Calculated properties

compound  symmetry  case  functional  result
SnSb2Te4  #166  -  HSE  theoretical smallest valence-to-conduction band gap at the same k-point 0.498 eV
calcium squarate  #141  +1.6% uniaxial strain along [100], other dimensions held  TM  theoretical smallest valence-to-conduction band gap at the same k-point 4.135 eV
C4H4N6S2  #15  at 4 GPa  r2SCAN+D3(BJ)  theoretical smallest valence-to-conduction band gap at the same k-point 3.699 eV
PtZr3S6Se2  #156  -  LDA  theoretical smallest valence-to-conduction band gap at the same k-point 0.921 eV
MgBaC2N4  #166  -  DD-r2SCANH  theoretical smallest valence-to-conduction band gap at the same k-point 4.745 eV
barium dititanate  #12  at 4 GPa  GGA-PBEsol  theoretical smallest valence-to-conduction band gap at the same k-point 2.364 eV
Bi4Ti3O12  I4/mmm  at 2.5 GPa  GGA-PBEsol  theoretical smallest valence-to-conduction band gap at the same k-point 2.465 eV
AgLaSrSe3  #12  -1.5% biaxial strain in the (010) plane  HSE  theoretical smallest valence-to-conduction band gap at the same k-point 1.790 eV; total energy per atom referenced to zero strain 3.517 meV atom⁻¹; avg. in-plane stress (+ = tension) -1.304 GPa